According to rev-vdW-DF2, a substitutional Rh atom in the top layer of Ru(101̄1) (remark: this method missed its lab check on pure metals) has an energy to replace one ruthenium atom with rhodium using the elemental solids as reservoirs of -0.43 eV and a solute segregation energy (zero at the corresponding site 4.4 Å deep, negative where this site is more stable) of -0.41 eV. According to RPBE//r2SCAN+rVV10, the reaction Ge-H* + AlCl3 → Ge-AlCl2* + HCl (ligand exchange on a hydrogen-ended surface) on Ge(100)-2×1 with both atoms of every dimer capped by a single H (surface cell area 1.28 nm²) (remark: not checked against measurements; a higher saddle may lie on the way; other bonds change too) has a ΔE‡ (from the adsorbed state) of 1.27 eV, an apparent barrier referenced to separated reactants of 1.31 eV, an activation energy of the reverse reaction starting from the adsorbed products of 0.51 eV and an overall activation energy, largest rise from any state to a later one, with desorption included of 1.31 eV. According to r2SCAN, monoclinic (P21/c) HfO2 with Al on 9.38% of the cation sites and V on 9.38% of the cation sites (stress-free, one quasi-random Hf26Al3V3O64 cell) (remark: not checked against measurements) has a minimum pseudocubic lattice parameter of 5.056 angstrom, an intermediate axis length of the pseudocubic unit cell of 5.072 angstrom and a max(apc, bpc, cpc) of 5.337 angstrom. At the HSE06 level, the lanthanum–silicon complex (La_{Hf}–Si_{Hf}) in tetragonal HfSiO₄ (No. 141) (lowest-energy configuration for each charge state) (remark: the supercell may bias an open shell's anisotropy; it may have changed its form; not checked against measurements) shows a (-1/-2) charge transition level above the VBM at -2% biaxial strain in the (001) plane of 6.052 eV. According to r2SCAN+rVV10, an F atom (bonded to 2 Zn of the surface) of reacted MoF6 (split into F5MoO (with O from the slab, on Zn) and F (on Zn)) on fluorinated ZnO(101̄0) surface of wurtzite, 11.9 F per nm² (coverage 0.75 × 10¹⁴ cm⁻²) (remark: the surface is metastable, as it has a lower form; other products may be lower) has a distance from F to the nearest surface Zn atom of 1.95 angstrom, a length of the longest bond from fluorine to surface zinc of 2.00 angstrom and a Δz above the uppermost heavy atom of the adsorbate-free surface of -2.1 angstrom. At the HSE06 on r2SCAN geometries level, a Ga atom (neighbours O at 1.82, 1.84 and 1.95 Å; H at 1.55 Å; nearest metal Ga at 3.12 Å; 1.55 Å from the defect) at an O vacancy holding one H (charge +1; as H on metal; the missing O was bonded to 3 Ga; nearest metals Ga at 1.8 Å, Ga at 2.1 Å, Ga at 2.9 Å, Ga at 3.1 Å and Ga at 3.7 Å) in non-crystalline Ga-Zn oxide of metal composition Ga:Zn = 5:1 (remark: such values missed their lab check; a learned potential made the glass; includes a lasting rearrangement of the glass) shows a gallium-71 quadrupolar coupling C_Q of -32.6 MHz and a quadrupolar asymmetry parameter ηQ of 0.79. At the r2SCAN level, the indium–zirconium complex (In_{Hf}–Zr_{Hf}) in monoclinic HfO₂ (No. 14) (in the q = -1 charge state) (remark: such values missed their lab check, which had only other elements) shows a defect-induced change in the 4f binding energy of one hafnium atom 2.7 Å from the center of the defect (initial-state model, relative to the perfect crystal) of -0.29 eV, a defect-induced change in the 4f binding energy of one hafnium atom 3.1 Å from the center of the defect (initial-state model, relative to the perfect crystal) of -0.29 eV and a defect-induced change in the 4f binding energy of one hafnium atom 4.1 Å from the center of the defect (initial-state model, relative to the perfect crystal) of -0.29 eV. At the r2SCAN on r2SCAN+rVV10 geometries level, a Ta atom (bonded to 5 Br, and to O of the surface) of intact adsorbed TaBr5 on silanol-terminated SiO₂ (α-cristobalite, (101) face) with 4.9 single ≡Si–OH sites per nm² (coverage 0.61 × 10¹⁴ cm⁻²) shows a Ta Bader charge (ground state) of 2.30 e, a final-state Bader charge of Ta, including the core-hole charge of 1.92 e and an adsorbate Bader electron gain in the core-hole state (overstates charge transfer) of 0.13. At the r2SCAN with half a core hole level, an O atom (neighbours Zn at 2.03 Å (which has 5 O), In at 2.09 Å (3 O), In at 2.11 Å (5 O), Zn at 2.14 Å (4 O); 2.93 Å from the defect) at an O vacancy (charge 0; the missing O was bonded to 3 In and 1 Zn; nearest metals In at 1.2 Å, Zn at 2.1 Å, In at 2.3 Å, In at 3.1 Å and In at 3.2 Å) in non-crystalline In-Zn oxide of metal composition In:Zn = 1:2 (spectrum broadened by 1 eV, photon energies calibrated using the experimental ZnO peak) (remark: not checked against measurements; a learned potential made the glass; the structure isn't a minimum in HSE06) shows a X-ray absorption cross-section σ at O K-edge peak 1 of 2 of 1.25 Mb and an oxygen K-edge photoabsorption cross section at peak 2 of 2 of 0.53 Mb. According to r2SCAN, interstitial boron at the commensurate interface between tetragonal-phase MoSi₂(110) and silicon-terminated 3C-SiC(111) (solute coverage 1 atom per 0.71 nm², 4:9 coincidence cell, 0.1° rotation, SiC strained -2% and -2.3%) (remark: not checked against measurements; an idealized interface, with no sites tried inside the SiC) has an E_seg,min (bulk interstitial reference in MoSi₂, negative = bound) of -1.49 eV. According to PBEsol, an α-In2Se3-type monolayer of Al2S2Se (S-Al-Se-Al-S from the bottom) (uniform polarization reversal at fixed lattice) (remark: not checked against measurements) has a barrier to ferroelectric switching of 36.80 meV per 5-atom cell. At the r2SCAN + one-dimensional multiphonon theory with HSE06 coupling level, phosphorus incorporated on the aluminum sublattice in AlN (spin magnetic moments of 0 and 1 μB in charge states +2 and +1, respectively) (remark: one charge is never the lowest (negative U); from an extrapolated curve; near or past the s-wave limit, so it only shows fast capture; such values missed their lab check badly, and real capture can be far faster) shows a σn (direct multiphonon, 300 K, q = +2) of 9.9e-14 cm². At the RPBE//r2SCAN+rVV10 level, the ligand transfer F* + Si(CH3)4 → CH3* + SiF(CH3)3, which hands CH3 to a top Ga atom (originally bonded to 3 N and 3 F) on GaN(0001) with 0.75 ML F (relative to top-layer Ga) (surface unit cell of 1.40 nm²) (remark: not checked against measurements; the polar slab has an unscreened field) shows a pre-reaction adsorption energy, negative for a bound state of 0.38 eV and a reaction energy from the separated reactants to the adsorbed products, before desorption of -0.22 eV. According to r2SCAN, interstitial O at the Ga core of the Frank partial of vacancy type in GaAs (F-43m) (Burgers vector 1/3⟨111⟩, line along ⟨110⟩, fault plane (111), lowest core structure found, one defect per 16.0 Å of line) (remark: this method missed its lab check in Si) has a segregation energy to the dislocation with EF at VBM + 0.09 eV, sign chosen so that positive means attraction of 1.44 eV and a segregation energy to the dislocation with EF at VBM + 0.85 eV, sign chosen so that positive means attraction of 1.80 eV. According to RPBE on r2SCAN+rVV10 geometries, a shorted metal/Al₀.₆₇Sc₀.₃₃N/metal structure ((0001)-oriented wurtzite film, Ru(0001) electrodes) (8 cation planes thick, ordered alloy with zigzag chains of the rarer cation, hcp Ru strained to fit the film, abrupt single-domain model, with 2/3 N added for each outermost cation at its top interface, polarized away from the top interface) (remark: not checked against measurements; includes any change in the interface's reconstruction) has an energy change on adding nitrogen to the stoichiometric interface from N₂ at 0 K, no correction applied of 1.05 eV per N added. At the HISS + one-dimensional multiphonon theory with HSE06 coupling level, chlorine incorporated on the sulfur sublattice in molybdenite (MoS₂) (No. 194) (spin magnetic moments of 0 and 1 μB in charge states +1 and 0, respectively) (remark: other routes probably dominate; such values missed their lab check badly, and real capture can be far faster) shows a direct multiphonon hole capture cross-section at room temperature, charge state 0 of 6e-19 cm².